First-principles data

Q: What does DFT-r2SCAN give for P(Te) (10-fold site) in K5Te3 (space group P-1) (1 in every 12 substituted) (remark: doubtful: the moment doesn't fit the electron count, so bands are partly filled on this k-mesh)?
A: The total magnetic moment per cell is 2 μB and the maximum site-projected spin moment is 1.293 μB.

Task: estimate the PBE+D3 result for V(Zn)^0 (site 6 of 6) in Zn2SSe (space group P3m1) (36-atom supercell) (remark: doubtful: the moment doesn't fit the electron count, so bands are partly filled on this k-mesh).
Answer: total magnetic moment per cell 0.597 μB and maximum site-projected spin moment 0.074 μB

Task: estimate the DFT-PBEsol result for V(Si)^0 (site 2 of 2) in GeSi5N8 (space group I-4) (28-atom supercell).
Answer: total magnetic moment per cell 4 μB and maximum site-projected spin moment 0.427 μB

Q: What does DFT-r2SCAN give for V(In)^0 in InPS4 (space group I-4) (30-atom supercell)?
A: The total magnetic moment per cell is 1 μB and the maximum site-projected spin moment is 0.255 μB.

Task: estimate the DFT-PBEsol result for F(i)^0 in CdPtF6 (space group R-3) (32-atom supercell).
Answer: total magnetic moment per cell 0.996 μB and maximum site-projected spin moment 0.147 μB

Task: estimate the PBE0 result for As(C) in 3C-germanium carbide (1 in every 16 substituted) (remark: doubtful).
Answer: total magnetic moment per cell 0.250 μB and maximum site-projected spin moment 0.005 μB

Task: estimate the DFT-r2SCAN result for V(Si)^0 in Ge3Si3N8 (space group R3) (28-atom supercell).
Answer: total magnetic moment per cell 4 μB and maximum site-projected spin moment 0.557 μB

Task: estimate the SCAN result for Bi(Ge) (site 3 of 5) in Ge5Si9 (space group R3m) (with 20% bismuth) (remark: doubtful).
Answer: total magnetic moment per cell 0.489 μB and maximum site-projected spin moment 0.101 μB

Task: estimate the DFT-PBEsol result for a neutral Li vacancy in Li2MgMn3O8 (space group R-3m) (28-atom cell).
Answer: total magnetic moment per cell 17 μB and maximum site-projected spin moment 2.718 μB

Task: estimate the vdW-DF result for In substituting for Cd in spinel CdCr2O4 (space group Fd-3m) (1 in 4) (remark: doubtful: the moment doesn't fit the electron count, so bands are partly filled on this k-mesh).
Answer: total magnetic moment per cell 24.6 μB and maximum site-projected spin moment 2.905 μB

Q: What does r²SCAN+rVV10 give for a neutral Sc vacancy (site 3 of 4) in GaSc2N3 (space group P3m1) (36-atom cell)?
A: The total magnetic moment per cell is 3 μB and the maximum site-projected spin moment is 0.624 μB.

Task: estimate the DFT (LDA) result for Pb substituting for In (next to 1 In and 3 Se) in In3GaTe2Se2 (space group P3m1) (1 in 12) (remark: doubtful: the moment doesn't fit the electron count, so bands are partly filled on this k-mesh).
Answer: total magnetic moment per cell 0.557 μB and maximum site-projected spin moment 0.067 μB